Simulation summary

Task: estimate the WC result for neutral antisite Se on the In sublattice (site 3 of 4) in In₄TeSe₂S (space group No. 156) (32-atom cell, from the pure elements) (remark: doubtful: it includes the strain energy of another functional's geometry).
Answer: defect formation energy 1.22 eV

Q: What does DFT-PBEsol give for P replacing As in niobium arsenide NbAs (space group No. 109) (1 in 18)?
A: The computed HOMO-LUMO gap is 0.064 eV.

Q: What does DFT-PBEsol give for C replacing N (next to 3 Ti and 3 Zr) in hafnium zirconium titanium nitride HfZrTiN₃ (space group No. 156) (1 in 12)?
A: The a is 3.146 Å, the lattice constant c is 7.645 Å, the doped-site bond distance d_avg, averaged over the 6 nearest neighbours is 2.181 Å and the per-atom volume change ΔV/V0 is 0.692 %.

Task: estimate the DFT-PBEsol result for the indium oxide In₂O₃ (space group No. 15).
Answer: a 10.08 Å, cell length b 6.579 Å, lattice constant c 5.893 Å, ρ 5.249 g/cc, ⟨dNN⟩ 2.087 Å and interaxial angle β in the conventional cell 116.0 °
In experiments on In2O3 (phase not stated), the density is 7.179 g/cm³ (cubic).